Calculated properties

Task: estimate the r2SCAN+U with independent particles and HSE06's gap result for Ca8HgZnFe6Si16O48 (space group C2) (gap: HSE06, wavelength: 589, thickness: 500).
Answer: linear absorption coefficient at a wavelength of 589 nm 0.00 per μm, theoretical maximum solar cell efficiency for a film 500 nm thick 0.2 %, ion-clamped dielectric constant within the independent-particle approximation (IPA) 3.05 and Abbe number 51.1

Q: What does r2SCAN+U with independent particles and r2SCAN+U's gap give for O3-NaCrO2 (gap: own, wavelength: 589, thickness: 500)?
A: The linear absorption coefficient at a wavelength of 589 nm is 0.00 per μm, the theoretical maximum solar cell efficiency for a film 500 nm thick is 0.9 %, the ion-clamped dielectric constant within the independent-particle approximation (IPA) is 4.26 and the Abbe number is 18.3.

Task: estimate the r2SCAN+U with independent particles and HSE06's gap result for double perovskite Ba2MnWO6 (gap: HSE06, wavelength: 589, thickness: 500).
Answer: linear absorption coefficient at a wavelength of 589 nm 0.00 per μm, theoretical maximum solar cell efficiency for a film 500 nm thick 1.4 %, ion-clamped dielectric constant within the independent-particle approximation (IPA) 4.53 and Abbe number 23.7

Task: estimate the r2SCAN with independent particles and HSE06's gap result for Li3UO4 (space group I4/mmm, No. 139) (gap: HSE06, wavelength: 589, thickness: 500).
Answer: linear absorption coefficient at a wavelength of 589 nm 0.00 per μm, theoretical maximum solar cell efficiency for a film 500 nm thick 0.0 %, ion-clamped dielectric constant within the independent-particle approximation (IPA) 3.63 and Abbe number 45.5

Q: What does r2SCAN+U with independent particles and HSE06's gap give for MgMo2O4 (space group Fd-3m, No. 227) (gap: HSE06, wavelength: 589, thickness: 500)?
A: The linear absorption coefficient at a wavelength of 589 nm is 0.00 per μm, the theoretical maximum solar cell efficiency for a film 500 nm thick is 5.0 % and the ion-clamped dielectric constant within the independent-particle approximation (IPA) is 4.86.